First-principles data

r2SCAN+rVV10 gives atomic H adsorbed on hydroxylated α-Al2O3(1-102), with 4.1 terminal OH and 4.1 bridging OH per nm² (surface concentration 0.82E14 cm-2) (remark: not checked against measurements) an adsorption energy, defined as E(adsorbate/surface) − E(surface) − E(free adsorbate) of -0.76 eV and an adsorption energy with respect to 1/2 H2(g) of 1.58 eV. ωB97M-V//r2SCAN+rVV10 gives WCl5 adsorbed on Si(100)-(2×1), with one OH and one H on each dimer, and every OH on the same side of the row (coverage 0.85 per nm², intact) (remark: not checked against measurements) an adsorption energy, defined as E(adsorbate/surface) − E(surface) − E(free adsorbate) of -1.57 eV. RPBE-D3//r2SCAN+rVV10 gives AlMe2Cl adsorbed on hydroxylated monoclinic HfO2(-111), with 2.3 terminal OH, 2.3 bridging OH and 2.3 H2O per nm² (coverage 0.76 per nm², intact) (remark: not checked against measurements; counts from the monomer, though the vapour can be largely dimers; a bond of the surface opens) an adsorption energy, defined as E(adsorbate/surface) − E(surface) − E(free adsorbate) of -1.79 eV. rev-vdW-DF2//r2SCAN+rVV10 gives 1,3-diisopropyltriazene adsorbed on α-cristobalite SiO2(101) with 4.9 single silanols per nm² (coverage 0.61 per nm², intact) (remark: the same calculation in r2SCAN+rVV10 missed its lab check) an adsorption energy, defined as E(adsorbate/surface) − E(surface) − E(free adsorbate) of -0.99 eV. optB88-vdW//rev-vdW-DF2 predicts that C2H4 adsorbed on Mo(110) (remark: the same calculation in rev-vdW-DF2 missed its lab check) has an energy of adsorption (negative = exothermic) of -1.66 eV and an E_f (vs. CH4(g), H2(g)) of 0.65 eV. ωB97M-V//r2SCAN+rVV10 gives H2S adsorbed on AlN(10-10), with one F on each top Al and one H on each top N (coverage 1.08 per nm², intact) (remark: not checked against measurements) an adsorption energy, defined as E(adsorbate/surface) − E(surface) − E(free adsorbate) of -0.47 eV. RPBE//rev-vdW-DF2 gives SiH3CH2CHCH2 adspecies on the Si-terminated (011) surface of IrSi (cell axes b < a < c) (remark: the same calculation in rev-vdW-DF2 missed its lab check; a pose with a barely broken bond is lower; some starts fell apart, so it may be short-lived) an energy of adsorption (negative = exothermic) of -0.18 eV and a formation energy relative to CH4(g), SiH4(g) and H2(g) of 3.20 eV. optB88-vdW//rev-vdW-DF2 gives Cu(dmap)2 adsorbed on Cu(111) (dmap: 1-dimethylamino-2-propoxide) (remark: the same calculation in rev-vdW-DF2 missed its lab check) an energy of adsorption (negative = exothermic) of -2.51 eV and a reaction energy of formation from solid copper and the gases CH4, H2O, NH3 and H2 of 7.78 eV.